DFT results

formula  system  method  remark  ¹⁷O QCC (C_Q) [MHz]
a-InGaZnO4 (cooling rate 3 K/ps)  O atom (bonded to 2 In and 2 Zn at 1.94 to 2.14 Å), melt-quench model no. 4, without defects  r²SCAN with semicore states  such values missed their lab check; a learned potential made the glass  -2.20